DFT results

DFT (r2SCAN) predicts that chlorine migration along a Σ5 [001](310) symmetric tilt grain boundary of bcc-W (remark: this method missed its lab check) has a ΔE for moving the solute from its most stable bulk W site to the segregation site (negative = downhill) of -2.18 eV.